First-principles data

## Sc2InN3 (space group P-3m1), +2% biaxial strain in the (0001) plane
DFT-LDA results
out-of-plane strain ε_⊥ for the (0001) orientation: -1.109 %

## WTiSSe3 (space group P3m1, no. 156), +3% biaxial strain in the (0001) plane
PBE+D3(BJ) results
out-of-plane strain ε_⊥ for the (0001) orientation: -1.167 %

## V3MoO6 (space group R3, no. 146), +1.6% biaxial strain in the (0001) plane
r²SCAN results
remark: doubtful
out-of-plane strain ε_⊥ for the (0001) orientation: -1.656 %

## Sn3S5Se (space group P3m1), -0.75% biaxial strain in the (0001) plane
PBE+D3(BJ) results
out-of-plane strain ε_⊥ for the (0001) orientation: 0.680 %

## ilmenite CdSnO3 (space group R-3, no. 148), -1.5% biaxial strain in the (0001) plane
GGA-PBEsol results
out-of-plane strain ε_⊥ for the (0001) orientation: 1.702 %

## Cd2SnGeO6 (space group R3), -1% biaxial strain in the (0001) plane
GGA-PBE results
out-of-plane strain ε_⊥ for the (0001) orientation: 0.999 %

## Ge5Si9 (space group R3m), -4.5% biaxial strain in the (0001) plane
GGA-PBEsol results
out-of-plane strain ε_⊥ for the (0001) orientation: 2.271 %

## ordered GaSe0.5S0.5 (space group P63mc, no. 186), +1.5% biaxial strain in the (0001) plane
PBE+D3(BJ) results
out-of-plane strain ε_⊥ for the (0001) orientation: -0.801 %

## ordered W0.5Mo0.5S2 (space group P-6m2, no. 187), +1.2% biaxial strain in the (0001) plane
PBE+D3(BJ) results
out-of-plane strain ε_⊥ for the (0001) orientation: -0.394 %

## alpha-GaPO4 (space group P3121, no. 152), -2.4% biaxial strain in the (0001) plane
GGA-PBE results
out-of-plane strain ε_⊥ for the (0001) orientation: 1.192 %

## Ge2Si2C (space group R3m, no. 160), -2% biaxial strain in the (0001) plane
GGA-PBEsol results
out-of-plane strain ε_⊥ for the (0001) orientation: 1.162 %

## Ge2SbScTe5 (space group P3m1), +3.6% biaxial strain in the (0001) plane
rVV10 results
out-of-plane strain ε_⊥ for the (0001) orientation: -2.923 %

## Mn6IrPt (space group P-6m2, no. 187), +1.5% biaxial strain in the (0001) plane
GGA-PBE results
out-of-plane strain ε_⊥ for the (0001) orientation: -0.852 %

## Ca2AsCl (space group P3m1, no. 156), +1.5% biaxial strain in the (0001) plane
GGA-PBEsol results
out-of-plane strain ε_⊥ for the (0001) orientation: -1.047 %

## NbMoCN (space group R3m, no. 160), -1% biaxial strain in the (0001) plane
GGA-PBE results
out-of-plane strain ε_⊥ for the (0001) orientation: 0.926 %

## InSc2AlO6 (space group R3, no. 146), +0.5% biaxial strain in the (0001) plane
DFT-LDA results
out-of-plane strain ε_⊥ for the (0001) orientation: -0.456 %

## ZnSiN2 (space group P3m1, no. 156), +0.75% biaxial strain in the (0001) plane
GGA-PBEsol results
out-of-plane strain ε_⊥ for the (0001) orientation: -0.338 %

## PbGeMo2Te6 (space group R3, no. 146), +2% biaxial strain in the (0001) plane
rev-vdW-DF2 results
out-of-plane strain ε_⊥ for the (0001) orientation: -2.806 %

## Mn3Co3Ga2 (space group R-3m, no. 166), +1.2% biaxial strain in the (0001) plane
GGA-PBE results
remark: doubtful
out-of-plane strain ε_⊥ for the (0001) orientation: -0.550 %

## Ca3Ag3PAs2 (space group P-6, no. 174), +1.2% biaxial strain in the (0001) plane
GGA-PBEsol results
out-of-plane strain ε_⊥ for the (0001) orientation: -0.881 %

## Pb2GeS3 (space group P-3m1, no. 164), -1.2% biaxial strain in the (0001) plane
GGA-PBEsol results
out-of-plane strain ε_⊥ for the (0001) orientation: 1.187 %

## ordered SnS0.5Se1.5 (space group P3m1, no. 156), +1% biaxial strain in the (0001) plane
PBE+D3(BJ) results
out-of-plane strain ε_⊥ for the (0001) orientation: -1.127 %

## Ni3SnPbS2 (space group R-3m, no. 166), +2% biaxial strain in the (0001) plane
GGA-PBE results
out-of-plane strain ε_⊥ for the (0001) orientation: -2.139 %

## HfZrSSe3 (space group P3m1, no. 156), +0.75% biaxial strain in the (0001) plane
PBE+D3(BJ) results
out-of-plane strain ε_⊥ for the (0001) orientation: -0.305 %

## Co5Cu (space group P-6m2, no. 187), -3% biaxial strain in the (0001) plane
GGA-PBE results
out-of-plane strain ε_⊥ for the (0001) orientation: 1.806 %

## Nb3CN2 (space group P-6m2, no. 187), -4.5% biaxial strain in the (0001) plane
GGA-PBE results
out-of-plane strain ε_⊥ for the (0001) orientation: 1.613 %

## BiNiO3 (space group R3c, no. 161), +1% biaxial strain in the (0001) plane
GGA-PBEsol results
out-of-plane strain ε_⊥ for the (0001) orientation: -1.122 %

## B3PSb2 (space group P3m1, no. 156), +2% biaxial strain in the (0001) plane
GGA-PBEsol results
out-of-plane strain ε_⊥ for the (0001) orientation: -0.550 %

## AuCuSn2 (space group P-3m1, no. 164), -1.5% biaxial strain in the (0001) plane
GGA-PBEsol results
out-of-plane strain ε_⊥ for the (0001) orientation: 1.153 %

## Cs2TiF6 (space group P-3m1, no. 164), -1.5% biaxial strain in the (0001) plane
GGA-PBEsol results
out-of-plane strain ε_⊥ for the (0001) orientation: 1.621 %

## Li7NbO6 (space group R3, no. 146), +2% biaxial strain in the (0001) plane
GGA-PBEsol results
out-of-plane strain ε_⊥ for the (0001) orientation: -1.409 %

## ordered In0.5Ga0.5Sb (space group P3m1, no. 156), -2% biaxial strain in the (0001) plane
GGA-PBEsol results
out-of-plane strain ε_⊥ for the (0001) orientation: 1.036 %